rutile GeO$_2$ (+2.25% (110) biaxial strain, out-of-plane dimension fixed) was studied in rigid-ion Morse (force field), where its lowest optical-branch frequency at the BZ center (negative for an imaginary mode) equals 192.6 cm-1. An atomically thin sheet of ordered W$_{0.5}$Mo$_{0.5}$Te$_2$ (biaxial in-plane strain ε = +1.2%) was studied in revTPSS, where its electron effective mass equals 0.39 m₀. When unstrained SiC (α, wurtzite, P63mc) is measured, the electron mass is 0.6 m_e. Within DFT-PBEsol, SiC in P3m1, No. 156 (+3% uniaxial strain parallel to [0001]) is found to have an electron effective mass of 0.35 m₀. Sr2PbSnO6 in Fm-3m (on the lattice of Sr2RuSnO6) was studied in DFT-PBE, where its mean distance to the closest neighbouring atom equals 2.167 Å and its Pb-site bond length averaged over the 6 nearest neighbours equals 2.062 Å. Within PET-OMAD-S (machine-learned potential), Cs$_2$InBiCl$_6$ in P4/mmm, No. 123 (shear strain of +1.5% between the [110] and [001] directions) is found to have a strain energy E$_s$ of -0.216 meV per atom and a shear stress σ$_s$ of -0.053 GPa. ordered InP$_{0.375}$As$_{0.625}$ in Pm, No. 6 (Pm-ordered, unlike-pair fraction 46%) was studied in SevenNet-0 (machine-learned potential), where its compression modulus equals 47 GPa. HfTaNbSi6 in P2 was studied in DFT-PBEsol, where its Nb-site bond length averaged over the 10 nearest neighbours equals 2.715 Å. La$_2$FeAlO$_6$ in Fm$\bar{3}$m, No. 225 was studied in DFT-PBEsol (remark: doubtful: the run may have ended in a false, metastable or unconverged electronic or spin state), where its formation energy from the elements equals -2.89 eV/atom. Within DFT-PBE, Ta$_3$Ru$_2$Al$_3$ in Pmm2, No. 25 is found to have a volume per atom of 15.9 Å³/atom. Within PBEsol+D3, an atomically thin sheet of ordered AlTe$_{0.25}$Se$_{0.5}$S$_{0.25}$ is found to have an electron effective mass of 0.45 m₀. Within SevenNet-0 (machine-learned potential), ordered PbZr$_{0.5}$Ti$_{0.5}$O$_3$ in Pmm2, No. 25 (+0.5% biaxial strain parallel to (010)) is found to have a volume per atom of 14.6 Å³/atom. Within PET-OMat-S (machine-learned potential), ordered Ga$_{0.5}$Al$_{1.5}$BN$_3$ in P31m, No. 157 is found to have a lowest optical-branch frequency at the BZ center (negative for an imaginary mode) of 202.4 cm-1.